Computed values

r2SCAN meta-GGA predicts that the Mg–vacancy complex (Mg_B–V_N) in BN (space group No. 216) (charge 0, atom: N with 3 B at 1.50 Å and 1 Mg at 1.91 Å, 1.9 Å from the defect) (remark: the vacancy's electrons may be shared out unevenly) has a ground-state Bader charge of N of -2.23 e and a change in N Bader charge relative to the perfect crystal of -0.04 e.

rev-vdW-DF2 gives the reaction Ir(EtCp)(cod)* → Ir(cod)* + (EtCp)* on Ir(111) precovered with 3.7 CO per nm² (1.61 nm² cell, cod: 1,5-cyclooctadiene) (remark: this method missed its lab check on clean surfaces' barriers; the barrier may be too high, as the path starts above the reactants' lowest state; DFT didn't follow the whole path; it binds differently on the clean surface; the clean surface's value is doubtful) a change in transition-state energy from the clean surface, with both energies relative to the gas of 0.21 eV.

optB88-vdW//rev-vdW-DF2 predicts that the reaction Ta((CH3)3CN)(N(CH3)2)(NH)* + H* → Ta((CH3)3CN)(NH)* + HN(CH3)2* on N-terminated ε-TaN(10-11) (remark: the same calculation in rev-vdW-DF2 missed its lab check; the saddle is only one stage's, and another may be higher; DFT didn't follow the whole path) has an activation energy E_a (reference: reactants adsorbed separately) of 2.49 eV.

r2SCAN meta-GGA gives an O atom (bonded to 1 In, 1 Ga and 2 Zn; 2.77 Å from the defect) at an O vacancy holding two H (charge 0; as two H on metals; the missing O was bonded to 1 Ga and 2 Zn; nearest metals Ga at 1.9 Å, Zn at 1.9 Å, Zn at 2.1 Å, Zn at 3.1 Å and Ga at 3.3 Å) in amorphous oxide with a metal composition of In:Ga:Zn = 1:1:2 (remark: such values missed their lab check; a learned potential made the glass) a C_Q(¹⁷O) of -2.68 MHz and a quadrupole asymmetry parameter η of 0.39.

r2SCAN on HSE06 geometries predicts that P on Ga's site in zinc-blende GaP (space group F-43m) (charge +1, spin 1/2, about C3v symmetry, nucleus: P with 3 Ga at 2.34 to 2.35 Å and 1 P at 2.57 Å, with the most spin) has a spin-up minus spin-down electron count in the atom's Voronoi cell of 0.384 electrons.

rev-vdW-DF2 predicts that SiH3CH3 adsorbed on Si-terminated NiSi2(111) precovered with 5.2 CH2CHCH2 per nm² (1.15 nm² cell) (remark: this method missed its lab check on clean surfaces; the surface itself rearranges; the layer has a lower arrangement that the search missed; the search may have missed a lower arrangement of the layer) has an adsorption energy E_ads (negative = bound) of -0.30 eV and a weakening of adsorption relative to the clean surface (positive if weaker) of -0.03 eV.

HSE06 on r2SCAN geometries predicts that a Ga atom (bonded to 5 O; 3.32 Å from the defect) at an O vacancy (charge +2; the missing O was bonded to 1 In, 2 Ga and 1 Zn; nearest metals In at 2.4 Å, Ga at 2.5 Å, Zn at 2.7 Å, Ga at 2.8 Å and Zn at 3.2 Å) in amorphous oxide with a metal composition of In:Ga:Zn = 1:4:1 (remark: such values missed their lab check; a learned potential made the glass; includes a lasting rearrangement of the glass) has a ⁷¹Ga quadrupole coupling constant (C_Q) of -13.6 MHz.

DD-PBE0 on HSE06 geometries predicts that a Ru dopant on an Al site (Ru_Al) in α-Al2O3 (space group No. 167) (charge 0, spin 1/2, about C3 symmetry, nucleus: O with 3 Al at 1.85 to 2.02 Å and 1 Ru at 2.03 Å, 2.03 Å from the atom with the most spin, mean of 3 alike) has a ¹⁷O isotropic hyperfine coupling constant of -0.61 MHz, a ¹⁷O anisotropic HFCC A_aniso (A∥ = A_iso + 2A_aniso) of -3.91 MHz, a ¹⁷O NQCC of 2.95 MHz and a spin-up minus spin-down electron count in the atom's Voronoi cell of 0.019 electrons.

r2SCAN meta-GGA predicts that an extra Ir atom in phosphosilicate glass with one P to eight Si (charge 0, mean over cells) (remark: not checked against measurements; the glass is a bond-switching model; a lower path may be missing) has a barrier for 10 Å migration out of its deepest site of 2.66 eV.

r2SCAN+rVV10 gives Pca2_1 ZrO2:(La,Sc) with 6.25% La and 6.25% Sc on the cation sublattice and 3.12% charge-compensating V_O on the O sublattice (stress-free, one quasi-random Zr28La2Sc2O62 cell) (remark: a more distorted form of the stress-free polar phase is lower) a mean Born dynamical charge of La of 4.29 e, a mean Born dynamical charge of Zr of 5.31 e, a mean Born dynamical charge of Sc of 4.02 e and a mean Born dynamical charge of O of -2.67 e.

DFT (PBEsol) predicts that Ru atom migration along the coincidence-matched Ir(111)/TiN(111) heterointerface with Ti-terminated TiN (matched at 16:13 surface cells, rotated by 13.9°, TiN strained by 0.8% and 0.8%) (remark: the same calculation in r2SCAN missed its lab check; an idealized interface; metastable, as the host can rebuild around the defect; not relaxed in its magnetic state) has an activation energy in the easiest direction minus the bulk value of -0.50 eV and an activation energy in the easiest direction minus the bulk value, plus the segregation energy of -0.47 eV.

rev-vdW-DF2 gives SiH3SiH* dissociation into SiH3* and SiH* on the Si/Ti-terminated Ti5Si3(0001) surface (remark: this method missed its lab check; the program warned about an electronic state; an earlier saddle may be higher) a reaction barrier measured from the adsorbed reactant of 0.23 eV.

rev-vdW-DF2 predicts that CH3F on the mixed hafnium/nitrogen-terminated HfN (100) surface has a shortest adsorbate-to-substrate F–Hf bond distance of 2.41 Å, a C-H bond length of the adsorbed species of 1.10 Å and a C-F bond length of the adsorbed species of 1.43 Å.

r2SCAN meta-GGA predicts that substitutional F at the O site in a-InGaZnO with In:Ga:Zn = 4:2:3 (remark: a learned potential made the glass; not checked against measurements; some of the neutral vacancies are shallow in r2SCAN, and may ionise in a larger cell) has a standard deviation over sites of the Fermi level, counted upwards from the conduction band minimum, at which the ion takes two electrons and parts into a neutral O vacancy and a distant ion (charge +1) of 0.15 eV.

HSE06 hybrid DFT gives a near-interface Ge vacancy in HfO2/Ge(001) (4.7 Å into the Ge from interface 1, the upper (001) face of Ge against HfO2, at a site bonded to 4 Ge) (remark: one site in one model; this method missed its lab check) a one third of the trace of the 73Ge hyperfine tensor A, atom with the most spin, charge state -3 of -177.1 MHz.

rev-vdW-DF2 gives PF2 adsorbed on Al/Ru-terminated RuAl(110) a q_ads (Bader) of -0.31 e, a work function change upon adsorption at one adsorbate per 1.01 nm² of 0.44 eV and a highest adsorbate normal-mode frequency (harmonic approximation) of 762 cm^-1.

PBEsol on r2SCAN geometries predicts that one impact of a neutral 25 eV Ar atom on Cl-Ge(100)(2×1) with one Ge-Cl bond on each dimer atom (incident along the normal, on a line that passes 0.71 Å from Ge 2.6 Å below the top and 1.29 Å from Ge 4.0 Å below the top, slab at 0 K, at the moment of the greatest force on the projectile) (remark: not checked against measurements; one trajectory, not a mean) has a potential energy change ΔE_pot from the resting slab and far-off projectile of 16.62 eV.

CCSD(T)//ωB97X-D3(BJ) predicts that gaseous CHF2CF2CHF2 (name: 1,1,2,2,3,3-hexafluoropropane) has a vertical ionization energy of 12.92 eV and an ionization energy (adiabatic) of 11.73 eV.

HSE06 hybrid DFT predicts that Hf0.5Zr0.5O2 in the tetragonal P42/nmc structure with Sc replacing 3.12% of the cations and F replacing 1.56% of the anions (stress-free, one quasi-random Zr16Hf15ScO63F cell) (remark: not checked against measurements) has a shortest pseudocubic lattice parameter of 5.069 Å, a b_pc (a_pc ≤ b_pc ≤ c_pc) of 5.069 Å and a max(a_pc, b_pc, c_pc) of 5.197 Å.

r2SCAN meta-GGA predicts that a Zn atom (bonded to 4 O; 3.86 Å from the defect) at an O vacancy with one H 2.8 Å away (charge -1; as H on metal; the missing O was bonded to 3 Ga; the metals nearest to the vacant site are Ga at 1.5 Å, Ga at 1.6 Å, Ga at 2.5 Å, Zn at 3.3 Å and Zn at 3.7 Å) in a-GaZnO (Ga:Zn = 1:2) (remark: such values missed their lab check; a learned potential made the glass; metals trap two of the electrons, and in HSE06 such forms are almost never as stable as charge +1) has a ⁶⁷Zn quadrupolar coupling constant C_Q of 27.7 MHz and a quadrupole asymmetry parameter η of 0.62.

r2SCAN with a full core hole predicts that an O atom (neighbours Ga at 1.83 Å (which has 4 O), Ga at 1.84 Å (4 O), In at 2.33 Å (4 O); 3.62 Å from the defect) at an O vacancy (charge 0; the missing O was bonded to 1 In, 1 Ga and 1 Zn; nearest metals Zn at 1.5 Å, In at 1.6 Å, Ga at 2.6 Å, Ga at 3.3 Å and In at 3.7 Å) in amorphous InGaZnO4 (cooled at 3 K/ps) (remark: such values missed their lab check; a learned potential made the glass) has a ΔE_onset (O K-edge XAS, relative to the same atom without the defect) of -0.31 eV and a centre-of-gravity shift of the O K-edge absorption spectrum with respect to the same atom in the defect-free cell of -0.01 eV.

r2SCAN+rVV10 on r2SCAN geometries predicts that an additional Ta atom in organosilicate glass (SiCOH) with a 25% fraction of CH2 bridging groups (charge +1, mean over cells) (remark: not checked against measurements; the glass is a bond-switching model; charge or spin leaves the guest in some cells; an electronic state is unsure; a saddle is unconfirmed; a lower path may be missing) has a barrier for 10 Å migration out of its deepest site of 4.93 eV.

r2SCAN+rVV10//rev-vdW-DF2 predicts that MoBr4 adsorbed on Si-terminated tetragonal MoSi2(112) precovered with 6.5 Br per nm² (1.24 nm² cell) (remark: the same calculation in rev-vdW-DF2 missed its lab check on clean surfaces; the surface itself rearranges; the layer has a lower arrangement that the search missed) has an adsorption energy E_ads (negative = bound) of -0.54 eV.

r2SCAN+rVV10 gives the reaction P-O + HBr → P-Br + H-O of one molecule with one P-O bond in B/P co-doped amorphous silica (3 B and 2 P per 14 Si, Si28B6P4O75 supercell) (at one 1.56 Å bond picked for a low transition state, with the attacked P bonded to 4 O, and the leaving O to 1 B and 1 P at an angle of 110° to the bond, in the product) (remark: the glass is a bond-switching model; other bonds change too) a P–O distance (attacked atom to leaving atom) of 2.79 Å, a distance from the molecule-derived Br to the attacked P site of 2.15 Å, a Br–H distance (Br from the molecule, H the transferred atom) of 3.30 Å and an O(leaving)–H(transferred) distance of 0.96 Å.

r2SCAN ΔSCF on r2SCAN+rVV10 geometries gives a C atom (in C3H9O3Si; bonded to 3 H and O; one of 3 alike) of the adsorbed product of the step O-H* + SiPh(OMe)3 → O-Si(OMe)3* + C6H6 on α-cristobalite SiO2(101) surface with 4.9 single silanol groups per nm² (coverage 0.61 per nm²) (remark: not checked against measurements; the product may have lower forms) a carbon 1s core-level binding-energy shift relative to C bonded to 3 H and O in gaseous C6H5Si(OCH3)3 of 0.29 eV.

binary-encounter-Bethe (BEB) theory on Hartree-Fock orbitals with an ωB97M-V threshold predicts that gaseous PH2(OiPr) (name: isopropoxyphosphine) (remark: this method missed its lab check) has a total electron-impact ionization cross section at the peak of 13.1 Å².

RPBE at r2SCAN's lattice gives a vacancy of Hf next to interstitial H in HfO2 (space group Pca21) (charge -1, C1 symmetry, local vibrational mode: the 2nd highest of 3, a bend or wag of H across its bond to O) a ν_harm of 1036 cm^-1.

HSE06 hybrid DFT predicts that C on O's site next to Sr on Hf's site in HfZrO4 (space group Pc) (an ordered alloy, in its lowest form at each charge) (remark: not checked against measurements) has a change in defect formation energy at -1.5% volumetric strain under hydrostatic deformation, charge state 0 of 367 meV, a change in defect formation energy at +1.5% volumetric strain under hydrostatic deformation, charge state 0 of -357 meV, a change in defect formation energy at -2% biaxial strain in the (001) plane for charge state 0 of 736 meV, a change in defect formation energy at +2% biaxial strain in the (001) plane for charge state 0 of -756 meV, a ΔE^f (q = 0, σ ∥ [100], ε = -1%) of 32 meV and a ΔE^f (q = 0, σ ∥ [100], ε = +1%) of -33 meV.

r2SCAN meta-GGA gives Rh (space group No. 225) (in tension along [211], other stresses relaxed) (remark: run without spin, though a magnetic state lies lower at the highest stress; past the first instability in r2SCAN) a true stress at 10% tensile strain of 27.3 GPa, a true stress at 12.5% tensile strain of 29.3 GPa, a true stress at 15% tensile strain of 29.6 GPa and a true stress at 17.5% tensile strain of 28.7 GPa.

DD-r2SCAN predicts that the B–Ca complex (B_Ga–Ca_Ga) in α-GaN (net spin 2 μB at charge +1 and 1 μB at charge 0) (remark: the same atoms are lower as another defect; from an extrapolated curve; such values missed their lab check) has a ΔE_rel at q = +1, initial geometry q = 0 of 0.52 eV and a Huang-Rhys parameter for charge state +1, from the relaxed geometry of charge state 0 of 13.

RPBE gives the C–vacancy complex (C_S–V_W) in 2H-S2W (space group No. 194) (2H polytype, at the measured lattice, charge -2, C1 symmetry, local vibrational mode: the 3rd highest of 4) a ν_harm of 513 cm^-1.

HSE06 hybrid DFT gives a Tc dopant on a Si site (Tc_Si) in zinc-blende GeSi (an ordered alloy, charge 0, spin 1/2, about D2d symmetry, nucleus: Ge with 3 Si at 2.40 to 2.41 Å and 1 Tc at 2.42 Å, 2.42 Å from the atom with the most spin, mean of 4 alike) a spin-up minus spin-down electron count in the atom's Voronoi cell of -0.025 electrons, an integrated s spin density inside the atomic PAW sphere of -0.006 electrons, a PAW-sphere p spin population of the atom of -0.027 electrons and an integrated d spin density inside the atomic PAW sphere of 0.006 electrons.